Simulation summary

## tetragonal Li3La4Bi8 (114) (No. 115)
r²SCAN+rVV10 results
γ_surf: 0.80 J/m2

## Ti2NbGe2 (P4/mbm), (221) surface
DFT (r2SCAN) results
γ_surf: 1.92 J/m2

## La3BiO2 (I4/mmm), (105) surface
r²SCAN+rVV10 results
γ_surf: 0.88 J/m2

## inverse Heusler Fe2NiGa (311)
DFT (r2SCAN) results
γ_surf: 2.17 J/m2

## Nb (Pm-3n), (211) surface
r²SCAN+rVV10 results
γ_surf: 2.51 J/m2
experiment: Nb (Im-3m): mean surface energy 2.21 J/m² (at melting point, in vacuum, zero creep)

## tetragonal Al2MoO6 (110) (No. 136)
DFT (r2SCAN) results
γ_surf: 0.80 J/m2

## orthorhombic CaRhBi (010) (No. 62)
DFT (PBEsol) results
γ_surf: 0.87 J/m2

## La4SbTe7 (P-4m2), (001) surface
DFT (r2SCAN) results
γ_surf: 0.36 J/m2

## half-Heusler LiMgSb (110)
DFT (r2SCAN) results
γ_surf: 0.15 J/m2

## Li2SrPbO4 (I-42m), (101) surface
DFT (r2SCAN) results
γ_surf: 0.94 J/m2

## rhombohedral Ga7Te10 (02-21) (No. 155)
r²SCAN+rVV10 results
γ_surf: 0.43 J/m2

## monoclinic Sr2Rh2Ga (11-1) (No. 15)
r²SCAN+rVV10 results
γ_surf: 0.89 J/m2